{"compound": "SiO2 (amorphous) with 2.1 × 10¹⁴ OSiMe3/cm² and 2.1 × 10¹⁴ OH/cm²", "system": "etch step (*O)3Si(OSi(CH3)3) + HF(g) + H2O(g) → (*O)2SiF(OSi(CH3)3) + *OH + H2O(g) (HF breaking the Si-O back bond, with H2O as the proton's relay), at the Si that starts bonded to O at 1.59, O at 1.61, O at 1.65 and O at 1.65 Å, whose 1.61 Å bond breaks, 1.45 nm² cell", "method": "HSE06-D3(BJ)//r2SCAN+rVV10", "remark": "one patch of a glass that a learned potential made; one site of one small amorphous model; the saddle covers only part of the step", "computed band gap of the thin slab at the transition state, including surface states [eV]": 6.39}